{"formula": "cubic NiBe5", "sg": "F-43m", "xc": "r2SCAN meta-GGA", "magnetic moment per atom [μB per atom]": 0.00}
{"formula": "BaCaTaN3", "sg": "Cc", "xc": "r2SCAN meta-GGA", "magnetic moment per atom [μB per atom]": 0.00}
{"formula": "CaGe3Se4", "sg": "R3", "xc": "HSE06 hybrid DFT", "magnetic moment per atom [μB per atom]": 0.00}
{"formula": "manganotapiolite (manganese(II) tantalate)", "xc": "r2SCAN+U", "magnetic moment per atom [μB per atom]": 0.00}
{"formula": "rhombohedral Ti7NbN8", "sg": "R-3m", "xc": "r2SCAN meta-GGA", "magnetic moment per atom [μB per atom]": 0.00}
{"formula": "HfTiNb4O8N4", "sg": "C2/m", "xc": "HSE06 hybrid DFT", "magnetic moment per atom [μB per atom]": 0.00}
{"formula": "Tm8SiP6", "sg": "Fm-3m", "xc": "r2SCAN meta-GGA", "remark": "4f moments left out", "magnetic moment per atom [μB per atom]": 0.00}
{"formula": "tetragonal MgZnGeO4", "sg": "P4122", "xc": "HSE06 hybrid DFT", "magnetic moment per atom [μB per atom]": 0.00}
{"formula": "Mg3Ru3Al2B16", "sg": "P-62m", "xc": "r2SCAN+rVV10", "magnetic moment per atom [μB per atom]": 0.00}
{"formula": "rhombohedral Sr3Lu4O9", "sg": "R32", "xc": "r2SCAN meta-GGA", "magnetic moment per atom [μB per atom]": 0.00}
{"formula": "tetragonal BaLa5In2", "sg": "P4/mmm", "xc": "DFT (PBEsol)", "magnetic moment per atom [μB per atom]": 0.00}
{"formula": "cubic ScIr3H", "sg": "Pm-3m", "xc": "r2SCAN meta-GGA", "magnetic moment per atom [μB per atom]": 0.00}